First-principles data

Formula; Space group; Case; Functional; Remark; Result
amorphous multicomponent oxide with In, Ga and Zn cations in a mole ratio of 2:2:1; -; "O atom (neighbours Zn at 1.91 Å (which has 4 O), Ga at 2.00 Å (5 O), Zn at 2.06 Å (5 O), In at 2.18 Å (5 O); 2.69 Å from the defect) at interstitial H (charge -1; as H on metal; nearest metals In at 1.9 Å, In at 1.9 Å, Zn at 3.0 Å, Ga at 3.3 Å and In at 3.4 Å)"; r2SCAN ΔSCF; "not checked against measurements; a learned potential made the glass; usually not the lowest form at this charge; without the cell's charged background, about 0.2 eV higher per unit of positive charge"; ΔE_B(O 1s) with respect to the pristine-film O average -0.26 eV
amorphous SiO2 with 4.1 OH per nm²; -; "reaction W(CO)6 → W(CO)5* + CO at a full inhibitor layer of (dimethylamino)trimethylsilane (bound by SiMe3(NMe2) + H* → SiC3H9* + C2H7N; 2.8 per nm²), less one molecule per cell,, 1.45 nm² cell, gas at 10 Pa"; transition-state theory on HSE06-D3(BJ)//r2SCAN+rVV10; "not checked against measurements; one patch of a glass that a learned potential made; the slab has a lower form; with estimated vibrations"; "Arrhenius activation energy of the surface reaction starting from the adsorbed state at 250 °C 1.69 eV; log10 of the first-order rate constant for reaction of the adsorbed species, in s⁻¹, at 250 °C -4.1; log10 of the rate constant of the reverse reaction in s⁻¹ at 250 °C 8.1; Arrhenius activation energy for product desorption into the gas phase at 250 °C 0.08 eV; log10 of the first-order rate constant for desorption of the gaseous product in s⁻¹ at 250 °C 12.9; log10 of the reactive sticking coefficient at 250 °C -14.9"
fluorinated β-Ga2O3(010), with 2.9 terminal F and 8.7 bridging F per nm²; -; "surface F atom (bonded to 2 Ga; 0.2 Å below the surface's top heavy atom; one of 4 alike)"; r2SCAN ΔSCF on r2SCAN+rVV10 geometries; "its lab check passed, but had no case like this; the surface is metastable, as it has a lower form"; vacuum-referenced F 1s core-level binding energy calibrated against one experimental peak 692.26 eV
bare (001) face of TiSi2 in the C54 structure (Strukturbericht notation); -; "reaction RuCp2 → C10H9Ru* + H* (by C-H scission, with further changes of bonds; RuCp2 = bis(cyclopentadienyl)ruthenium), 1.57 nm² of surface per supercell"; RPBE//r2SCAN+rVV10; "r2SCAN+rVV10 missed its lab check on barriers; a higher saddle may lie on the way; includes a rearrangement of the surface; other bonds change too; the adsorbed molecule has a nearly broken bond; the slab has a lower form"; activation energy from the adsorbed state 0.36 eV
gaseous Mo(NtBu)(NMe2)⁻; -; triplet, anion of: (tert-butylimido)(dimethylamido)molybdenum; ωB97M-V//ωB97X-D3(BJ); the singlet is spin-contaminated, so the true gap is probably about twice this; electronic energy of the singlet state with respect to the triplet state 0.40 eV
clean Mo(110); -; intact adsorbed NF3, 0.89 nm⁻² coverage; r2SCAN on r2SCAN+rVV10 geometries; at best metastable, as a reacted form is lower; adsorbate-modified work function 4.51 eV
Zn replacing Si at the Σ11 (113)[1-10] STGB in fluorite-structure CoSi2; -; one impurity atom per 0.94 nm²; r²SCAN; not checked against measurements; lowest segregation energy, referenced to a substitutional site in bulk CoSi2 (negative values favour segregation) -1.03 eV
F_O in amorphous Ga-Zn oxide (Ga:Zn = 2:1); -; in place of an O atom that had three Ga neighbors at 1.85, 1.90 and 1.90 Å, Fermi level at the bottom of the conduction band, with 1/2 F2 and 1/2 O2 as references; HSE06; "a learned potential made the glass; not checked against measurements; one site in one model"; "energy of formation for charge state +1 0.16 eV; energy of formation for charge state -1 0.32 eV"
Mg-doped polar orthorhombic Hf0.5Zr0.5O2 (Pca2₁) with Mg on 3.12% of cation sites and charge-compensating vacancies on 1.56% of O sites; -; epitaxially strained to the (111) plane of the polar phase at -1% biaxial strain, in its own lowest-energy orientation, single Zr16Hf15MgO63 SQS; r2SCAN+rVV10; -; "mean net Bader charge of Mg 1.77 e; mean net Bader charge of Hf 2.73 e; mean net Bader charge of Zr 2.69 e; mean net Bader charge of O -1.36 e"
InGaZnO4; P2/m; vacancy of Zn next to interstitial H, Ga and Zn ordered in rows, charge -1, Cs symmetry, local vibrational mode: the 2nd highest of 3, a bend or wag of H across its bond to O; HSE06 at r2SCAN's lattice; -; ν_harm 831 cm⁻¹
formation of H2 and Ge(OH)(GeH3)3 from H2O and GeH(GeH3)3 in aqueous solution; -; 1 M undissociated species in pure water, implicit solvent only; ωB97M-V/SMD//B3LYP-D4; checked against only a few measurements; "reaction Gibbs energy Δ_rG at 25 °C 9.2 kJ/mol; ΔE_rxn (electronic) 23.7 kJ/mol"
substitutional F at the O site in a-InGaZnO with In:Ga:Zn = 1:1:4; -; O site initially coordinated by four Zn (1.99, 2.03, 2.04, 2.09 Å), Fermi level at the CBM, chemical potentials from ½F2 and ½O2; DD-PBE0; "a learned potential made the glass; not checked against measurements; one site in one model"; "energy of formation for charge state +1 -0.48 eV; energy of formation for charge state -1 0.23 eV"
amorphous Ga-Zn oxide (Ga:Zn = 5:1); -; "O atom (bonded to 3 Ga; 3.43 Å from the defect) at interstitial H (charge -1; as H on metal; nearest metals Ga at 1.6 Å, Ga at 2.4 Å, Ga at 2.9 Å, Ga at 3.0 Å and Zn at 3.1 Å)"; r²SCAN; "such values missed their lab check; a learned potential made the glass; usually not the lowest form at this charge"; "C_Q(¹⁷O) 5.73 MHz; electric field gradient asymmetry parameter 0.36"
gaseous Ru(dmpd)2; -; name: bis(2,4-dimethylpentadienyl)ruthenium; ωB97M-V without VV10//ωB97X-D3(BJ); not checked against measurements; static isotropic electronic polarizability α_iso 28.8 Å³
RhSi; Pnma; (101) surface, outer planes as cut: Si/Si/Si/Rh2 at depths of 0.0/1.1/1.6/1.8 Å, axes: 5.6 × 3.1 × 6.4 Å; r2SCAN+rVV10//rev-vdW-DF2; not checked against measurements; workfunction 5.1 eV
hydroxylated m-ZrO2(-111) surface (4.5 bridging OH/nm²); -; reaction Hf(NO3)4 → Hf(NO3)3* + NO3*, 1.33 nm² periodic slab, gas held at 10 Pa; transition-state theory on optB88-vdW//r2SCAN+rVV10; "r2SCAN+rVV10 missed its lab check on sticking probabilities; a higher saddle may lie on the way"; log10 of the rate constant of the reverse reaction in s⁻¹ at 250 °C 8.4
Y6Pt13Ga4; #229; crystal structure from r2SCAN; r2SCAN + Boltzmann transport with a constant relaxation time; "this method missed its lab check on Hall coefficients for a constant mean free path; the mean Hall coefficient's sign depends on the scattering that is assumed"; ordinary Hall coefficient R_0 in the weak-field limit at 295 K (negative for electron-like carriers) -4.00 ×10⁻¹⁰ m³/C
Mg-doped polar orthorhombic Hf0.5Zr0.5O2 (Pca2₁) with Mg on 6.25% of cation sites and charge-compensating vacancies on 3.12% of O sites; -; (111) film, ε_xx = ε_yy = +2%, single SQS cell (Hf15Zr15Mg2O62); r²SCAN; not checked against measurements; calculated E_gap (counting any defect levels) 4.3 eV
splitting of adsorbed CN into C and N adatoms on Al/Rh-terminated RhAl(110); -; -; harmonic transition-state theory on RPBE//rev-vdW-DF2; -; "log10 k_fwd (s⁻¹) at 200 °C -17.6; log10 k_fwd (s⁻¹) at 300 °C -12.4; log10 k_fwd (s⁻¹) at 400 °C -8.7; log₁₀(k_−1/s⁻¹), reverse step, per site with θ = 1 for each reacting adsorbate, T = 300 °C 5.3"
single gas-phase pair of neutral Ge and Ag atoms; -; lowest electronic state obtained, classical binary collision, repulsive part of the potential only, energy in the centre-of-mass frame; scalar-relativistic ωB97M-V; not checked against measurements; "momentum-transfer cross section at 100 eV 4.42 Å²; momentum-transfer cross section at 300 eV 2.87 Å²; momentum-transfer cross section at 1000 eV 1.56 Å²; momentum-transfer cross section at 3000 eV 0.827 Å²"
cleavage of the Si–H bond in the Si(GeH3)(SiH3)2–H cluster model of SiGe by HF2⁻ in aqueous solution; -; direct mechanism with no adduct intermediate, 3 additional explicit waters, etchant concentration 1 mol/L; B3LYP-D4/C-PCM; this method missed its lab check; Gibbs free energy rise ΔG (25 °C, between the two barrier-defining points of ωB97M-V) 94.9 kJ/mol
planar-constrained hexagonal h-Al0.67Sc0.33N with 8.33% of the cations replaced by La; -; zero external stress, random alloy modelled by one Al28Sc16La4N48 SQS; LDA; not checked against measurements; total energy difference with respect to the wurtzite phase 108.2 meV per formula unit
gaseous ZrCl4(PH3)⁺; -; doublet, cation of: tetrachloro(phosphine)zirconium; ωB97X-D3(BJ); -; "maximum Hirshfeld spin population ρ_s(Cl) 0.21; spin population on the PH3 fragment from Hirshfeld analysis 0.64"
single Al adatom at a B-type step on Al(111); -; -; r2SCAN+rVV10; this method missed its lab check on barriers; "upper-terrace surface diffusion activation energy, hop mechanism 0.100 eV; E_d for hopping along the lower side of the step edge 0.456 eV; downhill hopping barrier across the step, from the upper edge 0.165 eV; Ehrlich–Schwöbel barrier via hopping (saddle-point energy at the step minus that on the terrace) 0.196 eV; step-descent barrier by exchange, from the upper step edge 0.045 eV; E_ES (exchange), descent saddle relative to terrace saddle 0.076 eV"